DFT results

When the reaction O-H* + (O)2Ta(NtBu)(NEt2)* → (O)3Ta(NtBu)* + HNEt2 (later ligand exchange; following O-H* + Ta(NtBu)(NEt2)3 → O-Ta(NtBu)(NEt2)2* + HNEt2 and then O-H* + O-Ta(NtBu)(NEt2)2* → (O)2Ta(NtBu)(NEt2)* + HNEt2; the grafted Ta is bonded to two O and one OH of the surface) on hydroxylated α-Al2O3(0001), with 15.3 bridging OH per nm² (1.37 nm² cell) is calculated with r2SCAN+rVV10, the calculated electronic gap of the thin slab model with its surface states prior to the reaction step is 3.99 eV, the calculated thin-slab band gap including surface states at the transition state is 4.28 eV and the calculated post-reaction bandgap of the thin slab with surface states included and any volatile product desorbed is 3.98 eV.
We ran HSE06-D3(BJ)//r2SCAN+rVV10 on the etch step (*Ge)(*GeH)(*Si)Si(OH) + H2O(g) + H2O(g) → (*Ge)(*Si)Si(OH)2 + *GeH2 + H2O(g) (H2O breaking the Si-Ge dimer bond, with a second H2O as the proton's relay) on Si0.5Ge0.5(100)-(2×1), with one H on each dimer atom (at the Si that starts bonded to O at 1.66, Si at 2.36, Ge at 2.40 and Ge at 2.46 Å, whose 2.46 Å bond breaks, 1.22 nm² cell) (remark: its k-points omit Γ, so the gap may be too wide; one random arrangement of the alloy) and found that its calculated thin-slab bandgap (before the etch step, surface states included) is 2.02 eV, its E_HOMO − E_vac of the slab before reaction is -5.13 eV, its energy of the lowest unoccupied state of the initial slab, referenced to vacuum is -3.11 eV, its calculated HOMO–LUMO gap of the thin slab after the step (including surface states, any gaseous product removed) is 2.11 eV, its E_HOMO of the reacted slab (E_vac = 0, any gas product removed) is -5.20 eV and its lowest unoccupied orbital energy ε_LUMO of the slab relative to E_vac (post-step, any volatile product removed) is -3.09 eV.
When the etch step *YF2 + HF(g) → *YF2-F + H (on 1 O) (HF splitting its H-F bond) on fluorinated bixbyite Y2O3(111), with 3.1 bridging F per nm² (1.94 nm² cell) is calculated with HSE06-D3(BJ)//r2SCAN+rVV10, the calculated thin-slab bandgap (before the etch step, surface states included) is 5.15 eV, the E_HOMO − E_vac of the slab before reaction is -6.79 eV and the energy of the lowest unoccupied state of the initial slab, referenced to vacuum is -1.63 eV.
When the reaction Ga-O-H* + Ti(OMe)4 → Ga-O-Ti(OMe)3* + MeOH (next cycle's ligand exchange; following O-H* + GaMe3 → O-GaMe2* + CH4 and then O-GaMe2* + H2O → O-GaMe(OH)* + CH4 and then O-GaMe(OH)* + H2O → O-Ga(OH)2* + CH4; the grafted Ga is bonded to one O and one OH of the surface) on α-cristobalite SiO2(101) with 4.9 single silanols per nm² (1.63 nm² cell) is calculated with HSE06-D3(BJ)//r2SCAN+rVV10 (remark: the reference surface relaxed to a lower form; the starting fragment isn't quite the equation's), the calculated electronic gap of the thin slab model with its surface states prior to the reaction step is 7.12 eV, the E_HOMO − E_vac of the slab before the reaction step is -8.66 eV, the E_LUMO of the slab vs. vacuum (before the step) is -1.54 eV, the calculated thin-slab band gap including surface states at the transition state is 5.68 eV, the calculated post-reaction bandgap of the thin slab with surface states included and any volatile product desorbed is 5.51 eV and the post-reaction HOMO level of the slab relative to E_vac (any gaseous by-product removed) is -7.29 eV.
When the reaction O-H* + Zr(NMe2)4 → O-Zr(NMe2)3* + HNMe2 (first ligand exchange) on monoclinic HfO2(001) bearing 7.6 bridging OH per nm² (hydroxylated) (cell area 1.06 nm²) is calculated with HSE06-D3(BJ)//r2SCAN+rVV10, the calculated electronic gap of the thin slab model with its surface states prior to the reaction step is 5.93 eV, the E_HOMO − E_vac of the slab before the reaction step is -7.85 eV, the E_LUMO of the slab vs. vacuum (before the step) is -1.92 eV, the calculated post-reaction bandgap of the thin slab with surface states included and any volatile product desorbed is 4.17 eV, the post-reaction HOMO level of the slab relative to E_vac (any gaseous by-product removed) is -5.68 eV and the lowest unoccupied eigenvalue of the final-state slab (E_vac = 0, any gas-phase product removed) is -1.51 eV.
We ran HSE06-D3(BJ)//r2SCAN+rVV10 on the reaction SiH3(NiPr2) → SiH3* + NiPr2* (dissociative adsorption) on bare Si(100)-p(2×2) with buckled dimers (cell area 1.18 nm²) (remark: its k-points omit Γ, so the gap may be too wide) and found that its calculated electronic gap of the thin slab model with its surface states prior to the reaction step is 0.80 eV, its E_HOMO − E_vac of the slab before the reaction step is -5.50 eV, its E_LUMO of the slab vs. vacuum (before the step) is -4.70 eV and its calculated thin-slab band gap including surface states at the transition state is 0.76 eV.
When the etch step (*Si)CH3 → *SiH + CH2(g) (CH2 leaving; once the site has reacted with 2 H2) on 4H-SiC(000-1) slab whose top-layer C atoms are each capped with a single H (cell area 0.98 nm²) is calculated with HSE06-D3(BJ)//r2SCAN+rVV10 (remark: may include the relief of strain in an etched pit; on the hexagonally stacked one of this polytype's two terraces), the calculated HOMO–LUMO gap of the thin slab after the step (including surface states, any gaseous product removed) is 3.41 eV, the E_HOMO of the reacted slab (E_vac = 0, any gas product removed) is -4.64 eV and the lowest unoccupied orbital energy ε_LUMO of the slab relative to E_vac (post-step, any volatile product removed) is -1.22 eV.
When the etch step CCl4(g) → CCl3 (near the surface, with no covalent bond to it) + Cl (on 1 Si), with the surface's N-Si and N-Si parted (CCl4 breaking its C-Cl bond) on β-Si3N4(10-10) (clean surface) (cell area 1.32 nm²) is calculated with HSE06-D3(BJ)//r2SCAN+rVV10 (remark: a lower product lies off this path; its electronic state is in doubt), the calculated thin-slab band gap including surface states with the products adsorbed is 0.86 eV.
We ran HSE06-D3(BJ)//r2SCAN+rVV10 on the etch step (*N)(*O)2SiF + HF(g) + NH3(g) → (*O)2SiF2 + *NH + NH3(g) (HF breaking the Si-N back bond, with NH3 as the proton's relay) on non-crystalline Si2N2O with functional groups at areal densities of 1.7 nm⁻² (NH2), 3.4 nm⁻² (OH) and 3.4 nm⁻² (NH) (at the Si initially bonded to F (1.59 Å), O (1.62 Å), O (1.62 Å) and N (1.70 Å), breaking its 1.70 Å bond, 1.18 nm² cell) (remark: one patch of a glass that a learned potential made; one site of one small amorphous model; the surface is metastable, as it has a lower form) and found that its calculated thin-slab bandgap (before the etch step, surface states included) is 5.27 eV, its E_HOMO − E_vac of the slab before reaction is -6.69 eV and its energy of the lowest unoccupied state of the initial slab, referenced to vacuum is -1.42 eV.
When the etch step (*Ge)2GeBr2 → the surface without it + GeBr2(g) (GeBr2 leaving; once the site has reacted with 1 HBr) on Ge(111), with one Br on each top Ge atom (1.25 nm² cell) is calculated with HSE06-D3(BJ)//r2SCAN+rVV10 (remark: includes the strain of a crowded layer; its k-points omit Γ, so the gap may be too wide), the calculated thin-slab bandgap (before the etch step, surface states included) is 1.69 eV, the E_HOMO − E_vac of the slab before reaction is -6.08 eV, the energy of the lowest unoccupied state of the initial slab, referenced to vacuum is -4.39 eV and the calculated band gap of the thin slab at the transition state, including surface states is 0.51 eV.
When the etch step SOCl2(g) → Cl (on 1 Sn) + SOCl (on 1 O and 1 Sn) (SOCl2 breaking its S-Cl bond) on pristine rutile SnO2(110) (cell area 1.29 nm²) is calculated with r2SCAN+rVV10 (remark: sensitive to the slab's thickness), the calculated thin-slab bandgap (before the etch step, surface states included) is 1.39 eV and the calculated thin-slab band gap including surface states with the products adsorbed is 1.27 eV.
We ran r2SCAN+rVV10 on the etch step *Ga + *OH + HBr(g) → *Ga-Br + H2O(g) (HBr turning OH into H2O; once the site has reacted with 1 HBr) on bare β-Ga2O3(010) (1.37 nm² cell) (remark: the surface is metastable, as it has a lower form) and found that its calculated thin-slab bandgap (before the etch step, surface states included) is 1.86 eV, its calculated band gap of the thin slab at the transition state, including surface states is 1.88 eV and its calculated HOMO–LUMO gap of the thin slab after the step (including surface states, any gaseous product removed) is 1.84 eV.
We ran HSE06-D3(BJ)//r2SCAN+rVV10 on a neutral As atom on Si's site in clean Si(001)-2×1, strained by +1.5% in its plane (cell area 2.44 nm²) (remark: a carrier lies partly on the slab's underside; its electronic state is in doubt; its k-points omit Γ, so the gap may be too wide; the reference's carrier lies at the surface, so it depends on that one's depth) and found that its calculated gap of the thin slab with its surface states (with As in the third atomic layer (under a dimer row)) is 0.31 eV, its highest occupied level of the slab (with As in the third atomic layer (under a dimer row), relative to vacuum) is -4.96 eV, its lowest unoccupied level of the slab (with As in the third atomic layer (under a dimer row), relative to vacuum) is -4.65 eV, its calculated gap of the thin slab with its surface states (with As in the fourth atomic layer (under a dimer row)) is 0.28 eV, its highest occupied level of the slab (with As in the fourth atomic layer (under a dimer row), relative to vacuum) is -4.94 eV and its lowest unoccupied level of the slab (with As in the fourth atomic layer (under a dimer row), relative to vacuum) is -4.66 eV.
When a neutral Y atom on Al's site in H-covered AlN(000-1) (3/4 of top-layer atoms capped by H, 1.00 nm² supercell) is calculated with HSE06-D3(BJ)//r2SCAN+rVV10 (remark: its k-points omit Γ, so the gap may be too wide), the calculated surface-state-inclusive gap of the thin slab with yttrium in the second atomic layer is 3.89 eV, the HOMO energy of the slab with Y in the second atomic layer vs. vacuum is -4.56 eV and the E_LUMO − E_vac of the slab with Y in atomic layer 2 is -0.67 eV.